Sr3Ca3SeTeS4 (C2) by DFT-HSE06 => unit cell dimension a 7.390 Å, lattice constant b 12.80 Å, lattice parameter c 14.13 Å, density 3.624 g/cm³, mean NN distance 2.918 Å, β angle of the conventional unit cell 100.1 degrees